Calculated properties

r2SCAN run on InAuAs2 in C2/m, +1.6% biaxial strain in the (001) plane, other dimensions held finished: density of electronic states g(E) within roughly 0.2 eV on either side of the Fermi level = 0.229 states/eV per atom, mean Fermi velocity ⟨v_F⟩ = 8.898 10⁵ m/s, strain energy per atom = 5.534 meV atom⁻¹, ⟨σ_∥⟩ (tension positive) = 2.460 GPa
AM05 run on Ba3Mg3In2Ga in P-62m, +1% biaxial strain in the (11-20) plane finished: density of electronic states g(E) within roughly 0.2 eV on either side of the Fermi level = 0.928 states/eV per atom
PBEsol run on Sc2PtCu2 in I4/mmm, -2.4% uniaxial strain along [110] finished: density of electronic states g(E) within roughly 0.2 eV on either side of the Fermi level = 0.387 states/eV per atom, strain energy per atom = 5.468 meV atom⁻¹, uniaxial tensile stress (negative in compression) = -4.631 GPa
PBEsol run on Hf3Pt2CoAl3 in P-62m finished: density of electronic states g(E) within roughly 0.2 eV on either side of the Fermi level = 0.532 states/eV per atom
TM run on LaNbB4 in P6/mmm finished: density of electronic states g(E) within roughly 0.2 eV on either side of the Fermi level = 0.158 states/eV per atom
LDA run on CaYZn2Ga2 in P-3m1, +2% biaxial strain in the (0001) plane, other dimensions held finished: density of electronic states g(E) within roughly 0.2 eV on either side of the Fermi level = 0.415 states/eV per atom
HISS run on AgHg5Cu in I4mm finished: density of electronic states g(E) within roughly 0.2 eV on either side of the Fermi level = 0.248 states/eV per atom
LDA run on TiIr in P4/mmm, -1.6% uniaxial strain along [001] finished: density of electronic states g(E) within roughly 0.2 eV on either side of the Fermi level = 1.011 states/eV per atom, mean Fermi velocity ⟨v_F⟩ = 4.140 10⁵ m/s
r2SCAN+rVV10 run on LaMn2 in Fd-3m, on the lattice of LaAl2 finished: density of electronic states g(E) within roughly 0.2 eV on either side of the Fermi level = 1.323 states/eV per atom, near-E_F spin polarization = -39.14 %, maximum spin magnetic moment on a single atom = 3.878 μ_B
PBEsol run on Hf3B4 in Immm, at 15 GPa (remark: doubtful: the average over energy may be far from the value at the Fermi level itself, and can even change the other way) finished: density of electronic states g(E) within roughly 0.2 eV on either side of the Fermi level = 0.374 states/eV per atom
HSEsol run on Ti in P6/mmm, +2.4% shear strain between [11-20] and [1-100] finished: density of electronic states g(E) within roughly 0.2 eV on either side of the Fermi level = 0.483 states/eV per atom, mean Fermi velocity ⟨v_F⟩ = 2.439 10⁵ m/s, strain energy per atom = 1.922 meV atom⁻¹, shear stress σ_s = 1.656 GPa
PBEsol run on TiMnRh2 in P4/mmm (remark: not the ground state; doubtful) finished: density of electronic states g(E) within roughly 0.2 eV on either side of the Fermi level = 0.796 states/eV per atom, near-E_F spin polarization = 7.78 %
PBEsol run on LaPdCuZn in R3m, -0.5% biaxial strain in the (0001) plane finished: density of electronic states g(E) within roughly 0.2 eV on either side of the Fermi level = 0.605 states/eV per atom, mean Fermi velocity ⟨v_F⟩ = 4.892 10⁵ m/s, strain energy per atom = 0.503 meV atom⁻¹, ⟨σ_∥⟩ (tension positive) = -0.740 GPa
PBEsol run on Mn2RuZnC in P4/mmm, on the lattice of Mn2CoZnC finished: density of electronic states g(E) within roughly 0.2 eV on either side of the Fermi level = 0.806 states/eV per atom, near-E_F spin polarization = -21.77 %, maximum spin magnetic moment on a single atom = 1.778 μ_B, MAE per atom (> 0 for easy axis) = 0.229 meV atom⁻¹, MAE per unit volume (positive for easy-axis anisotropy) = 3.425 MJ/m³, M_orb for the most magnetic atomic species = 0.073 μ_B
r2SCAN run on UCo2Ni2Pb in Imm2 (remark: doubtful: the average over energy may be far from the value at the Fermi level itself, and can even change the other way) finished: density of electronic states g(E) within roughly 0.2 eV on either side of the Fermi level = 0.737 states/eV per atom
PBEsol run on Hf2W2C3 in C2/m, on the lattice of Hf2Ta2C3 finished: density of electronic states g(E) within roughly 0.2 eV on either side of the Fermi level = 0.396 states/eV per atom